elemental silicon (Si), interstitial tantalum (Ta_i) diffusion, charge state +1, unpaired electrons: 2; RPA+ on HSE06's orbitals; migration barrier in all three dimensions: 2.40 eV
monoclinic hafnium(IV) oxide, interstitial ruthenium (Ru_i) diffusion, charge state +1, unpaired electrons: 1; r²SCAN; E_m in the (1 0 0) plane: 3.21 eV; activation barrier for 3D migration (upper bound): 3.69 eV
gallium(III) antimonide (GaSb), interstitial silicon (Si_i) diffusion, charge state 0; HSE06; energy barrier for three-dimensional migration: 0.49 eV
rhombohedral yttrium oxide fluoride, interstitial hydrogen (H_i) diffusion, charge state -1; RPA+ on HSE06's orbitals (remark: this method missed its lab check); migration barrier in all three dimensions: 1.31 eV
β-trisilicon tetranitride, interstitial tin (Sn_i) diffusion, charge state 0; r²SCAN (remark: this method missed its lab check); activation energy for migration along [0 0 1]: 0.10 eV
4H-carborundum, interstitial ruthenium (Ru_i) diffusion, charge state +2; HSE06; E_m in the (0 0 1) plane: 3.45 eV
β-gallium sesquioxide, interstitial magnesium (Mg_i) diffusion, charge state +2; RPA+ on HSE06's orbitals (remark: this method missed its lab check); activation energy for migration along [0 1 0]: 0.68 eV
C, Fe migration by the interstitial mechanism, diamond-cubic, charge 0, unpaired electrons: 2; CCSD(T) embedded in RPA+; migration barrier in all three dimensions: 1.11 eV
aluminium nitride (AlN), interstitial zinc (Zn_i) diffusion, charge state 0; r²SCAN (remark: this method missed its lab check); E_m in the (0 0 1) plane: 0.40 eV
Al2O3, O migration by the vacancy mechanism, θ-phase, charge +2; HSE06 (remark: not checked against measurements); single-hop energy barrier at the third-shortest hop distance of 2.70 Å: 2.86 eV
zinc monoselenide (ZnSe), interstitial argon (Ar_i) diffusion, charge state 0; HSE06; energy barrier for three-dimensional migration: 0.54 eV
monoclinic zirconium(IV) oxide, interstitial platinum (Pt_i) diffusion, charge state +2; RPA+ on HSE06's orbitals (remark: this method missed its lab check); activation energy for migration along [1 0 1]: 3.89 eV